1. GeF2O3S2 (P3121): r²SCAN+D3(BJ) hole mass (harmonic mean over directions) 1.402 m_e
2. TiO2 (titania) (P6222): GGA-PBEsol (remark: doubtful) hole mass (harmonic mean over directions) 1.694 m_e; vs experimental value: TiO2 (anatase, I41/amd): hole mass = 0.8 m_e
3. CaIn2O4 (Fd-3m): r²SCAN+D3(BJ) (remark: doubtful) hole mass (harmonic mean over directions) 1.811 m_e
4. MgHg2ZnTe4 (P-4m2), +1% uniaxial strain along [001]: r²SCAN+rVV10+SOC hole mass (harmonic mean over directions) 0.106 m_e